When AlNbO4 (Pbcn) is calculated with r²SCAN, the optical dielectric constant is 5.02, the ε$_{ionic}$ is 72.9, the refractive index is 2.24, the birefringence Δn is 0.179, the below-gap reflectance is 0.147 and the electronic polarizability α$_e$ is 8.23 Å³ per formula unit.
When VO(AsO$_4$) (Pnma) is calculated with HSE06, the optical dielectric constant is 3.76, the refractive index is 1.94, the birefringence Δn is 0.139, the below-gap reflectance is 0.102 and the electronic polarizability α$_e$ is 10.4 Å³ per formula unit.
When Ba2MgAsP (Cmc21) is calculated with HSE06, the optical dielectric constant is 7.57, the refractive index is 2.75, the birefringence Δn is 0.097, the below-gap reflectance is 0.218 and the electronic polarizability α$_e$ is 25.6 Å³ per formula unit.
When Cu$_2$ZnSiTe$_2$S$_2$ (C2) is calculated with HSE06, the optical dielectric constant is 7.68, the refractive index is 2.77, the birefringence Δn is 0.119, the below-gap reflectance is 0.221 and the electronic polarizability α$_e$ is 28.8 Å³ per formula unit.
We ran r²SCAN and r²SCAN+rVV10 on BiS2 (C2/m) and found that its optical dielectric constant is 12.0, its ε$_{ionic}$ is 40.9, its refractive index is 3.46, its birefringence Δn is 0.604, its below-gap reflectance is 0.304 and its electronic polarizability α$_e$ is 13.5 Å³ per formula unit.
We ran HSE06 on Lu$_2$O$_2$(O$_2$) (C2/m) and found that its optical dielectric constant is 3.70, its refractive index is 1.92, its birefringence Δn is 0.145, its below-gap reflectance is 0.100 and its electronic polarizability α$_e$ is 8.22 Å³ per formula unit.
We ran HSE06 on TaVO$_4$ (P2$_1$/c) and found that its optical dielectric constant is 5.10, its refractive index is 2.26, its birefringence Δn is 0.098, its below-gap reflectance is 0.149 and its electronic polarizability α$_e$ is 9.21 Å³ per formula unit.
When Cs$_4$Sb$_2$O$_5$ (Cm) is calculated with r²SCAN and r²SCAN+rVV10, the optical dielectric constant is 3.22, the ε$_{ionic}$ is 5.98, the refractive index is 1.79, the birefringence Δn is 0.059, the below-gap reflectance is 0.081 and the electronic polarizability α$_e$ is 29.4 Å³ per formula unit.
We ran r²SCAN on Cu2HfTe2Se (C2/m) and found that its optical dielectric constant is 11.5, its ε$_{ionic}$ is 3.15, its refractive index is 3.39, its birefringence Δn is 0.570, its below-gap reflectance is 0.297 and its electronic polarizability α$_e$ is 26.6 Å³ per formula unit.
When monoclinic Ba$_2$MgSi$_2$O$_7$ is calculated with r²SCAN, the optical dielectric constant is 2.88, the ε$_{ionic}$ is 5.96, the refractive index is 1.70, the birefringence Δn is 0.028, the below-gap reflectance is 0.067 and the electronic polarizability α$_e$ is 16.5 Å³ per formula unit.
We ran HSE06 on BaPbP2O7 (Pnma) and found that its optical dielectric constant is 2.90, its refractive index is 1.70, its birefringence Δn is 0.007, its below-gap reflectance is 0.068 and its electronic polarizability α$_e$ is 16.0 Å³ per formula unit.
We ran r²SCAN and r²SCAN+rVV10 on BaAgInTe$_3$ (P2$_1$/m) and found that its optical dielectric constant is 7.99, its ε$_{ionic}$ is 5.22, its refractive index is 2.83, its birefringence Δn is 0.174, its below-gap reflectance is 0.228 and its electronic polarizability α$_e$ is 35.3 Å³ per formula unit.